Computed values

formula; symmetry; theory; remark; energy difference ΔE with respect to the P2/m phase [meV per atom]
bismuth antimonide; No. 186; RPBE; doubtful: it includes the strain energy of another functional's geometry; 78.33